DFT results

compound & theory & remark & result \\
\hline
lanthanum strontium oxynitride glass (Sr/(La+Sr) = 0.44, N/(N+O) = 0.23) & r2SCAN with HSE06's shift & a learned potential made the glass & theoretical Tauc gap 2.68 eV; refractive index at 633 nm 2.195 \\
In$_{0.12}$Ge$_{0.11}$Te$_{0.77}$ glass & r2SCAN with HSE06's shift & a learned potential made the glass; this method failed a lab check: Tauc gap, between like materials & theoretical Tauc gap 0.638 eV \\